First-principles data

Crystal, Case, Method, Remark, O K-edge absorption onset shift relative to the same atom without the defect [eV], O K-edge absorption centroid shift relative to the same atom without the defect [eV]
a-InGaZnO4, "O atom (neighbours Ga at 1.98 Å (which has 5 O), In at 2.08 Å (4 O), In at 2.16 Å (6 O), In at 2.32 Å (7 O); 4.0 Å from the defect) at an O vacancy (charge +2; the missing O was bonded to 1 In, 2 Ga and 1 Zn; nearest metals Ga at 2.2 Å, Ga at 2.2 Å, In at 2.3 Å, Zn at 2.7 Å and In at 3.3 Å)", r²SCAN with a full core hole, such values missed their lab check; a learned potential made the glass, 0.14, 0.10